Computed values

NiAsO$_3$ (space group P$\bar{3}$1m, No. 162) / harmonic phonons (r2SCAN+U, with PBEsol+U's Born charges) / lowest q = 0 optical phonon wavenumber at the r2SCAN+U level (negative for an unstable mode) 153 1/cm / max. phonon frequency at q = 0 (r2SCAN+U, without NAC) 824 1/cm / wavenumber of the softest cell-doubling mode from r²SCAN+U (negative when imaginary) 53 1/cm / r2SCAN+U most negative phonon frequency (0 if no imaginary modes) 0 1/cm / upper limit of the r²SCAN+U phonon spectrum 852 1/cm / average phonon frequency (r2SCAN+U) 383 1/cm
Ba3Fe2O6 (space group R-3) / harmonic phonons (r2SCAN+U, with PBEsol+U's Born charges) / lowest q = 0 optical phonon wavenumber at the r2SCAN+U level (negative for an unstable mode) -83 1/cm / max. phonon frequency at q = 0 (r2SCAN+U, without NAC) 765 1/cm / wavenumber of the softest cell-doubling mode from r²SCAN+U (negative when imaginary) -106 1/cm / r2SCAN+U most negative phonon frequency (0 if no imaginary modes) -106 1/cm / upper limit of the r²SCAN+U phonon spectrum 770 1/cm